DFT results

DFT-LDA gives a neutral As vacancy (V_As) (next to 2 Al and 2 In) in In2AlAs3 (I-4m2, No. 119) (30-atom cell, chemical potentials of the pure elements) (remark: doubtful: it includes the strain energy of another functional's geometry) a formation energy of 3.3 eV.